Formula  Space group  Theory  Formation enthalpy [eV atom⁻¹]
GaRh5Ta2  Pbam  r2SCAN  -0.71
Mn6ScGe6  Immm  r2SCAN  -0.27
HoNa3I6  C2  r²SCAN+rVV10  -1.52
InNi7Ca2P3  I-4m2  r2SCAN  -0.66